Computed values

formula	case	method	ZPE correction [eV]
gaseous BMe2(SiMe3)	name: dimethyl(trimethylsilyl)borane	ωB97X-D3(BJ)	5.135
gaseous HfCl4(NCMe)⁻	doublet, rearranged, anion of: (acetonitrile)tetrachlorohafnium	ωB97X-D3(BJ)	1.383
gaseous PtCpMe3⁺	doublet, cation of: (cyclopentadienyl)trimethylplatinum	ωB97X-D3(BJ)	5.338
gaseous Ni(OH)(dmamp)	name: (1-dimethylamino-2-methyl-2-propoxo)(hydroxo)nickel	ωB97X-D3(BJ)	5.866
gaseous TiCl4(PH3)⁻	doublet, in loosely held pieces, anion of: tetrachloro(phosphine)titanium	ωB97X-D3(BJ)	0.820